First-principles data

| crystal | case | method | remark | result |
|---|---|---|---|---|
| wurtzite ZnO with 8.33% Cd on the cation sublattice | (0001) film, biaxial strain ε = 0%, one quasi-random cation arrangement in a Zn₄₄Cd₄O₄₈ cell | GGA-PBEsol | the same calculation in HSE06 missed its lab check | calculated band gap E_g (counting any defect levels) 0.56 eV |
| wurtzite AlN with In on 4.17% of the cation sites and Y on 4.17% of the cation sites | stress-free, one quasi-random Al44In2Y2N48 cell, lowest unconstrained path found for polarization reversal in 48 formula units | HSE06 on r2SCAN+rVV10 geometries | - | calculated band gap E_g (at the transition state) 4.37 eV |